Computed values

SrGaGeH (P3m1) | LDA | computed electronic band gap 0.3 eV
AuIn2 (Fm-3m) | PBE+D3 | mean density of states in a window of roughly ±0.2 eV centred on EF 0.347 states/eV per atom | average Fermi velocity 11.59 10⁵ m/s